Calculated properties

In$_2$SbF (P4/nmm) / GGA-PBEsol / density of states N(E) averaged over approximately E$_F$ ± 0.2 eV 0.395 states/eV per atom
HfPtTe$_4$ (P2/m), external pressure of 4 GPa / LDA / theoretical bandgap 0.00 eV
Sr$_2$ZrRuO$_6$ (P4/mmm) / GGA-PBE (remark: doubtful) / magnetic moment 0.21 μ_B/atom
CdSeMoO$_6$, nanosheet, strained +0.5% along both in-plane axes / revTPSS / ionisation energy 8.49 eV
δ-MoN (P63mc), -1% uniaxial strain along [0001] / GGA-PBE / density of states N(E) averaged over approximately E$_F$ ± 0.4 eV 0.398 states/eV per atom / strain energy 2.056 meV atom⁻¹ / uniaxial stress (tension positive) -5.956 GPa
LuScTa2O8 (P2) / mBJ (remark: doubtful) / hole effective mass (harmonic mean over directions) 2.946 m_0
InGaS2, sheet, -3% biaxial strain in its plane / PW91 / theoretical bandgap 2.26 eV
Sn$_2$SSe (Pmn2$_1$) / rVV10 / atomic volume 27.4 Å³/atom